First-principles data

Au3TiTe4 (P-43m, No. 215) was studied in r2SCAN+rVV10, where its net spin moment equals 0.00 Bohr magnetons per atom.
AgReF6 (R-3, No. 148) was studied in r²SCAN (remark: the magnetic order is undecided), where its net spin moment equals 0.25 Bohr magnetons per atom.